{"compound": "Sn₆As₅P", "space_group": "Cm", "method": "r²SCAN+rVV10", "ΔEf [eV atom⁻¹]": -0.07}
{"compound": "Cs₂PbS₂O₈", "space_group": "R3̄m", "method": "DFT-PBEsol", "ΔEf [eV atom⁻¹]": -1.76}
{"compound": "MgBr2", "space_group": "R-3m", "method": "PBEsol+D3(BJ)", "ΔEf [eV atom⁻¹]": -1.80, "experiment": "MgBr2 (hexagonal, P-3m1): formation enthalpy = -524.3 kJ/mol (298 K)"}
{"compound": "LuIrSi3", "space_group": "I4mm", "method": "DFT-HSE06", "ΔEf [eV atom⁻¹]": -0.80}
{"compound": "WAlB4", "space_group": "P6/mmm", "method": "DFT-PBEsol", "ΔEf [eV atom⁻¹]": -0.13}
{"compound": "Rb₂VCl₃F", "space_group": "Immm", "method": "DFT (LDA)", "remark": "not the ground state; doubtful: it includes the strain energy of another functional's geometry", "ΔEf [eV atom⁻¹]": -2.04}
{"compound": "YIrH₆", "space_group": "R3̄m", "method": "RPA@r²SCAN", "ΔEf [eV atom⁻¹]": -0.42}
{"compound": "ordered Sn₀.₄Ge₀.₆S₀.₄Se₀.₆", "space_group": "R3m", "method": "DFT-r2SCAN", "ΔEf [eV atom⁻¹]": -0.26}
{"compound": "CsKLi2ZrS4", "space_group": "P2", "method": "DFT-PBEsol", "ΔEf [eV atom⁻¹]": -1.41}
{"compound": "K2PbSTe", "space_group": "P21/m", "method": "DFT-PBEsol", "ΔEf [eV atom⁻¹]": -0.82}
{"compound": "TaZr₂TiN₄", "space_group": "Pmm2", "method": "rev-vdW-DF2", "ΔEf [eV atom⁻¹]": -1.71}
{"compound": "Sc₄OSe₃", "space_group": "Cmmm", "method": "MACE-MPA-0 (machine-learned potential)", "ΔEf [eV atom⁻¹]": -1.84}
{"compound": "cesium dibromoiodate(I) (CsIBr₂)", "space_group": "P6₃/mmc", "method": "DFT (LDA)", "ΔEf [eV atom⁻¹]": -1.25}
{"compound": "PtGe2", "space_group": "Pnnm", "method": "DFT-r2SCAN", "ΔEf [eV atom⁻¹]": -0.32}
{"compound": "Ti₂Ta₂Ru", "space_group": "I4/mmm", "method": "PET-OMat-S (machine-learned potential)", "ΔEf [eV atom⁻¹]": -0.25}
{"compound": "LiAuMoSe₄", "space_group": "I4̄", "method": "r²SCAN+rVV10", "ΔEf [eV atom⁻¹]": -0.40}
{"compound": "Ba₂PtCu", "space_group": "R3m", "method": "DFT-HSE06", "remark": "doubtful: it includes the strain energy of another functional's geometry", "ΔEf [eV atom⁻¹]": -0.51}
{"compound": "ordered Sr₀.₅Ca₀.₅Cu", "space_group": "Fm3̄m", "method": "r²SCAN+SOC", "ΔEf [eV atom⁻¹]": 0.07}
{"compound": "RuPdAl2", "space_group": "Fm-3m", "method": "DFT (LDA)", "ΔEf [eV atom⁻¹]": -0.84}
{"compound": "HfMoSe₂Te₂", "space_group": "P6̄m2", "method": "DFT (LDA)", "ΔEf [eV atom⁻¹]": -0.55}
{"compound": "MgZrCd", "space_group": "P4/nmm", "method": "DFT (LDA)", "ΔEf [eV atom⁻¹]": -0.14}
{"compound": "Ti₂GaC", "space_group": "R3m", "method": "DFT (LDA)", "ΔEf [eV atom⁻¹]": -0.83}
{"compound": "TiRuGa", "space_group": "P6̄2m", "method": "PET-OMat-S (machine-learned potential)", "ΔEf [eV atom⁻¹]": -0.52}
{"compound": "CaY₂O₄", "space_group": "Fd3̄m", "method": "r²SCAN+D3(BJ)", "ΔEf [eV atom⁻¹]": -3.68}